Calculated properties

* Tl₂Ca₃O₆ (C2/m, No. 12): r²SCAN net spin moment 0.00 μB/atom
* LuInF₆ (R-3, No. 148): r²SCAN+rVV10 net spin moment 0.00 μB/atom
* V5Ge3 (I4/mcm): r²SCAN net spin moment 0.00 μB/atom
* Ca₃(CN₂)S₂ (C2/m, No. 12): r²SCAN net spin moment 0.00 μB/atom
* monoclinic LaTaO4 (P21/c): r²SCAN net spin moment 0.00 μB/atom
* boron monoselenide (BSe) (R-3m, No. 166): r²SCAN+D4 net spin moment 0.00 μB/atom
* Li₃SrAlS₄ (I222, No. 23): GGA-PBE net spin moment 0.00 μB/atom
* rhombohedral potassium iodate (R3m, No. 160): r²SCAN net spin moment 0.00 μB/atom
* zirconium nitride fluoride (ZrNF) (R-3m, No. 166): r²SCAN+D4 net spin moment 0.00 μB/atom
* InPaO₄ (P4/mmm, No. 123): r²SCAN net spin moment 0.00 μB/atom
* LiCaPtSb (F-43m, No. 216): r²SCAN net spin moment 0.00 μB/atom
* LuIrIn (Pnma): r²SCAN net spin moment 0.00 μB/atom
* Mg₃Al (Fm-3m, No. 225): GGA-PBEsol net spin moment 0.00 μB/atom
* Mg₂GeSe₄ (I-4, No. 82): HSE06+D3 net spin moment 0.00 μB/atom
* MgBH₂F₂(BF₄) (P1, No. 1): r²SCAN net spin moment 0.00 μB/atom
* Rb₂ZrBr₆ (Fm-3m, No. 225): r²SCAN+rVV10 net spin moment 0.00 μB/atom